With HSE06, we obtain for V_O defect in the interface region of a-SiO₂ on a-InGaZnO₄ (layer: amorphous InGaZnO₄, distance from interface 1: 4.2 Å, bonded atoms: 1 Ga + 2 In) (remark: one site in one model) a total spin magnetic moment (q = +2) of 0.00 μ_B and a shortest Ga-In internuclear distance across the vacancy with the defect in charge state +2 of 4.06 Å.
Calculations on V_O defect in the interface region of a-HfO₂ on a-InGaZn₄O₇ (4-coordinated site (all Hf) in amorphous HfO₂, 5.5 Å away from interface 2) with HSE06 (remark: one site in one model) yield a total spin magnetic moment (q = 0) of 0.00 μ_B and a shortest distance between Hf atoms on opposite sides of the vacancy, charge state 0 of 3.20 Å.